crystal  space group  case  method  remark  result  lab value
NiMoSi  F-43m, no. 216  arsenic-for-silicon substitution, on 1 of 8 sublattice sites  LDA  -  near-Fermi-level density of states (DOS, window half-width ≈ 0.4 eV) 1.459 states/eV per atom; total spin moment per cell 0.000 μ_B; maximum site-projected spin moment 0.000 μ_B  -
Mo3TiN4  P-6m2, no. 187  neutral vacant molybdenum site (site 2 of 2), 32-atom host supercell  PBE  -  mean outward displacement of first-shell atoms from the defect site 0.041 Å; maximum host-atom displacement 0.140 Å  -
HgCd2Mg2Te5  C2, no. 5  -  r²SCAN  -  lattice parameter a 14.55 Å; b-axis length 6.523 Å; lattice parameter c 10.30 Å; D_calc 5.324 g/cm³; mean nearest-neighbor separation 2.809 Å; β (conventional cell) 134.8 degrees  -
SrIn2Al2  Imm2  (100) surface, 7.1 Å film  PBE  -  near-Fermi-level density of states (DOS, window half-width ≈ 0.2 eV) 0.605 states/eV per atom  -
InAl2N3  P-3m1, no. 164  -  PBE  -  ΔHf -0.57 eV/atom  -
Ag5Cl3IBr  Imm2, no. 44  -  PBE  -  effective mass of electrons 0.22 m₀  -
B2 FeCo  Pm-3m, no. 221  neutral interstitial boron, supercell of 32 atoms, under cobalt-rich conditions  PBEsol  -  formation enthalpy 1.08 eV  -
ReWNbS6  Cm, no. 8  two-dimensional (2D) nanosheet, 1 layer thick  PBE+D3(BJ)  -  CBM depth below vacuum 4.34 eV  -
NbWS2Se2  P3m1, no. 156  neutral interstitial lithium, 24-atom host supercell  GFN1-xTB (tight binding)  -  near-Fermi-level density of states (DOS, window half-width ≈ 0.4 eV) 0.397 states/eV per atom  -
ordered In0.5Ga0.5S  R3m, no. 160  two-dimensional (2D) nanosheet, 2-layer slab  LDA  doubtful  E_vac − E_VBM 5.68 eV  -
spinel Ga2MgO4  Fd-3m, no. 227  neutral vacant magnesium site, 28-atom host supercell  PBEsol  -  total spin moment per cell 2 μ_B; maximum site-projected spin moment 0.413 μ_B  -
In3P2Sb(100) surface  I-4m2, no. 119  8.6 Å slab  PBE  -  computed direct band gap 0.738 eV  -
TiS  P-6m2, no. 187  -  GFN1-xTB (tight binding)  -  near-Fermi-level density of states (DOS, window half-width ≈ 0.4 eV) 2.526 states/eV per atom  -
Mo3NbSe8  Pmm2, no. 25  neutral vacant selenium site (site 3 of 4), 24-atom host supercell, chemical potentials taken from the elemental phases  PET-OMat-S (machine-learned potential)  doubtful: it includes the strain energy of another functional's geometry  formation enthalpy 2.96 eV  -
FeB-type LaSi  -  neutral vacant silicon site, supercell of 32 atoms, under silicon-rich conditions  r²SCAN+D3(BJ)-ATM  -  formation enthalpy 2.34 eV  -
ZnTe(10-10) surface  P63mc, no. 186  7.4 Å slab  HSE06@PBE  -  computed band gap 2.29 eV  bulk ZnTe (F-43m): band gap = 2.3 eV (bulk)
TiO2(B)  C2/m  (001) surface, 12.7 Å film  PBE  -  computed band gap 2.49 eV  TiO2 (TiO2 (B), C2/m): band gap = 3.0 eV (n-type)
ZnCuS2  P-4m2, no. 115  neutral vacant sulfur site, 32-atom host supercell, chemical potentials taken from the elemental phases  PET-OMAD-S (machine-learned potential)  -  formation enthalpy 1.05 eV  -
Sc2InN3  P21/m  -  PBEsol  -  mean atomic volume 11.6 Å^3/atom  -
RhIr3(010) surface  C2/m, no. 12  8.1 Å slab  r²SCAN  doubtful: it includes the strain energy of another functional's geometry  surface formation energy 3.04 J/m^2  -
Ru2NbTi(110) surface  P4/mmm, no. 123  4.3 Å slab  PBEsol  -  work function 4.40 eV  -
rock salt ScN(001) surface  -  6.7 Å slab  LDA  -  work function 3.80 eV  -
PtCoSi4  R-3m, no. 166  gallium-for-platinum substitution, 25% Ga-doped  r²SCAN+rVV10  -  near-Fermi-level density of states (DOS, window half-width ≈ 0.4 eV) 0.250 states/eV per atom  -
ordered SnSe0.75S1.25  Cm, no. 8  -  PBE+D3(BJ)  -  lattice parameter a 12.90 Å; b-axis length 7.456 Å; lattice parameter c 5.889 Å; D_calc 5.114 g/cm³; mean nearest-neighbor separation 2.620 Å; β (conventional cell) 90.33 degrees  -